{"compound": "densified amorphous SiO2", "system": "one Kr atom, at one cell's lowest site, centred 2.77 Å from the nearest atom of the undisturbed glass, closest contact Kr to O 2.93 Å, at rest", "method": "r2SCAN+rVV10", "remark": "the glass is a bond-switching model", "harmonic wavenumber of the guest with the glass held still (highest mode) [cm-1]": 130, "harmonic wavenumber of the guest with the glass held still (2nd highest mode) [cm-1]": 100, "harmonic wavenumber of the guest with the glass held still (3rd highest mode) [cm-1]": 60}